Simulation summary

Compound & Symmetry & System & Functional & Result & measured \\
\hline
ZrHfBa$_{2}$O$_{6}$ & Fm$\bar{3}$m & at 20 GPa & DD-r²SCANH & computed minimum direct band gap 5.904 eV & - \\
Ba$_{4}$SbICl$_{4}$ & Cm & uniaxial [010] strain of +1.5%, laterally clamped & TPSSh & computed minimum direct band gap 2.391 eV & - \\
AlMg$_{2}$NO$_{2}$ & Cmc2$_{1}$ & - & PBE0 & computed minimum direct band gap 5.050 eV & - \\
Rb2KInBr4 & P2/m & -1% uniaxial strain along [001] & sX-LDA & computed minimum direct band gap 3.523 eV & - \\
Zn$_{2}$Mg$_{2}$SeTe$_{3}$ & P$\bar{4}$m2 & - & PBE0 & computed minimum direct band gap 3.168 eV & - \\
Zn$_{3}$CdBe$_{2}$Te$_{6}$ & P3m1 & [1$\bar{1}$00]–[11$\bar{2}$0] shear strain: +1.5% & DD-PBE0+SOC & computed minimum direct band gap 1.818 eV & - \\
HgCdSe2 & P3m1 & - & HSE & computed minimum direct band gap 0.500 eV & - \\
Cd3HgS2Se2 & R3m & +3% biaxial strain in the (10-10) plane, other dimensions held & r²SCANh & computed minimum direct band gap 0.967 eV; strain energy 18.19 meV/atom; half-trace of the in-plane stress tensor (compression negative) 3.369 GPa & - \\
Al$_{3}$Ga$_{2}$P$_{5}$ & R3m & at 4 GPa & r²SCAN & computed minimum direct band gap 2.550 eV & - \\
Al$_{2}$Ga$_{2}$PAs$_{3}$ & Fmm2 & under biaxial strain of +1.5% in the (001) plane & HSE & computed minimum direct band gap 1.920 eV & - \\
SrSbBiO$_{6}$ & P312 & ε_[11$\bar{2}$0] = +1.5%, uniaxial & HSE & computed minimum direct band gap 3.368 eV & - \\
Ba2SrWO6 & Fm-3m & - & HSE & computed minimum direct band gap 4.323 eV & - \\
BiO$_{2}$ & C2/c & ε_[100] = -1.6%, uniaxial & DD-RSH-CAM & computed minimum direct band gap 2.975 eV & unstrained BiO2 (monoclinic, C2/c): optical gap = 2.0 eV (powder, UV-Vis diffuse reflectance) \\
Ir$_{2}$ZrHfAs$_{2}$ & P$\bar{4}$m2 & - & HSE & computed minimum direct band gap 0.699 eV & - \\
GeSi$_{2}$ & P$\bar{3}$m1 & (0001)-plane biaxial strain: +1%, cell clamped out of plane & evGW@r²SCAN & computed minimum direct band gap 1.834 eV & - \\
SnPS$_{3}$ & R$\bar{3}$ & ε_[11$\bar{2}$0] = -2%, uniaxial & GW (G0W0@PBE) & computed minimum direct band gap 2.527 eV & - \\